DFT results

C at the Si site near the interface of nitrided SiO₂ over 4H-SiC(11-20), site bonded to 3 C + 1 N, 4H-SiC region, 2.3 Å from interface 1 by TASK (remark: one site in one model; a metastable level in HSE06; the same calculation in HSE06 missed its lab check) => 0/-1 trap level above the valence band edge of 4H-SiC 2.85 eV